Computed values

(111) face of bare iridium, ordered monolayer of the carboxylic acid C12H25NO2 (R-COOH → RCOO* + ½ H2, R = 11-aminoundecyl), 5.24 molecules/nm², 1 per cell
functional: rev-vdW-DF2
remark: this kind of calculation missed its lab check; such changes were mostly too negative
change in work function on coating: -3.21 eV

oxygen vacancy with incorporated nitrogen near the interface between amorphous HfO2 and the amorphous In3GaZn2O8 beneath it, 2.9 Å deep in a-In3GaZn2O8, measured from interface 1
functional: HSE06
remark: one site in one model; the passivant doesn't stay bonded at the defect; its depth differs with its charge
net spin moment (charge state +5): 0.00 μB
length of the N atom's shortest bond, to O (charge state +5): 1.212 Å
intrinsic atomic orbital (IAO) charge of the N atom (charge state +5): 0.34 e